[r2SCAN+U shifted to the HSE06 gap] triclinic Ag₄NiO₆Te (P-1): refractive index (589 nm, 32° from c) = 2.37, principal refractive index at 589 nm (42° from b) = 2.40, refractive index at 589 nm in a direction 24° from the a axis = 2.42
[DFT-r2SCAN] NbMoRhPt (Pmmm): V/N = 15.3 Å^3/atom
[DFT-r2SCAN] rhombohedral Ag₃InSc₄ (R-3m): L* value = 72, CIELAB a* = -2, b* (CIELAB color) = 1, C* = 2
[r2SCAN+rVV10] black phosphorus (P): P 3p contribution to N(EF) in states per eV per P atom = 0.003
[DFT-r2SCAN] hexagonal CaMg₆Sc (P-6m2): shear modulus G = 17.7 GPa, modulus of elasticity = 45.9 GPa, Poisson's ratio = 0.30, crystallographic density Dx = 1.95 g/cm^3, bulk modulus −V(∂P/∂V) = 38.3 GPa, universal elastic anisotropy index = 1.1
[DFT-r2SCAN] tetragonal Al₂Co₂Ir₂MnZr (P-4m2): μ_Zr = -0.17 μB, μ_Mn = 3.35 μB, μ_Co = 1.24 μB, μ_Ir = 0.04 μB
[DFT-r2SCAN] tetragonal MgPd₂Zn (P4/mmm): Pd–Zn nearest-neighbor distance = 2.63 Å, Mg–Pd nearest-neighbor distance = 2.75 Å
[r2SCAN+U] K2NiMo2O8 (Cmce): CBM effective mass = 7.10 mₑ
[r2SCAN+rVV10] orthorhombic Br₅Ca₂Rb (Immm): effective hole mass parallel to a = 3.9 mₑ, hole effective mass along the b axis = 9.1 mₑ, hole effective mass along the c axis = 9.4 mₑ
[DFT-r2SCAN] hexagonal MgNi₆Si₄ (P-6m2): Mg-site Vzz = -0.58 ×10²¹ V/m², ηQ(Mg) = 0.00, absolute value of eQV_zz/h at the magnesium nucleus = 2.78 MHz, highest nuclear quadrupole resonance frequency of magnesium = 0.835 MHz
[r2SCAN+rVV10] Sr5N2Se2 (C2/m): first-order pressure coefficient of the electronic gap = 32.7 meV/GPa, calculated slope of Eg versus the natural logarithm of volume = -1.53 eV, calculated direct band gap deformation potential ∂Eg,dir/∂ln V = -2.71 eV, bulk modulus −V(∂P/∂V) = 46.9 GPa
[r2SCAN+U] orthorhombic MnO₄V (Imma): first-order pressure coefficient of the electronic gap = -78.9 meV/GPa, calculated slope of Eg versus the natural logarithm of volume = 8.32 eV, calculated direct band gap deformation potential ∂Eg,dir/∂ln V = 7.87 eV, relative change in magnetic moment per unit volumetric strain, (dM/M)/(dV/V) = 0.25, bulk modulus −V(∂P/∂V) = 105 GPa